Computed values

r²SCAN gives Br solute at the Σ5(310)[001] STGB in bcc Mo (solute coverage of one atom per 0.78 nm²) (remark: this method missed its lab check) a segregation energy at the most stable site, relative to a substitutional site in bulk Mo (negative = favorable segregation) of -1.56 eV.